DFT results

rhombohedral Pd3AuSb8 (space group #148), (0001) facet, 7.5 Å thick film / optB88-vdW (remark: doubtful: it includes the strain energy of another functional's geometry) / surface energy per unit area: 1.00 J/m2
cubic MgCuP (space group #216), (110) facet, 10.2 Å thick film / optB88-vdW (remark: doubtful: it includes the strain energy of another functional's geometry) / surface energy per unit area: 0.98 J/m2
orthorhombic Cr2O3 (space group #71), (010) facet, 5.8 Å thick film / r2SCAN meta-GGA (remark: not the ground state) / surface energy per unit area: 1.43 J/m2
orthorhombic Hf3Ni2Zn9 (space group #71), (010) facet, 9.1 Å thick film / vdW-DF (remark: doubtful: it includes the strain energy of another functional's geometry) / surface energy per unit area: 1.56 J/m2
monoclinic RbCuTe3 (space group #15), (001) facet, 3.8 Å thick film / DFT (PBEsol) / surface energy per unit area: 0.28 J/m2
monoclinic Sr2SnO2S2 (space group #12), (010) facet, 9.5 Å thick film / DFT (PBEsol) / surface energy per unit area: 0.82 J/m2
rhombohedral MgZnSSe (space group #160), (11-20) facet, 4.0 Å thick film / r2SCAN meta-GGA / surface energy per unit area: 0.46 J/m2
hexagonal ZrPd2Sb (space group #194), (10-10) facet, 7.7 Å thick film / HSE06 hybrid DFT (remark: doubtful: it includes the strain energy of another functional's geometry) / surface energy per unit area: 1.45 J/m2